chalcopyrite cadmium silicon arsenide (I-42d), (110) facet; the study of adsorption in HSE06 (starting from r2SCAN+rVV10's structures); O adsorption energy (HSE06): 0.27 eV; S adsorption energy (HSE06): -0.20 eV; ΔΔE_ads(O − S) from HSE06 hybrid DFT: 0.47 eV
Tm10S19 (P42/n), (001) surface; the study of adsorption in HSE06 (starting from r2SCAN+rVV10's structures); O adsorption energy (HSE06): 1.00 eV; S adsorption energy (HSE06): 0.37 eV; ΔΔE_ads(O − S) from HSE06 hybrid DFT: 0.63 eV
ScNi2Ge (P63/mmc), (0001) surface; the study of adsorption in HSE06 (starting from r2SCAN's structures); O adsorption energy (HSE06): -2.733 eV
InScTe3 (R3m), (11-20) facet; the study of adsorption in HSE06 (starting from r2SCAN+rVV10's structures); O adsorption energy (HSE06): 0.20 eV; S adsorption energy (HSE06): -0.51 eV; ΔΔE_ads(O − S) from HSE06 hybrid DFT: 0.707 eV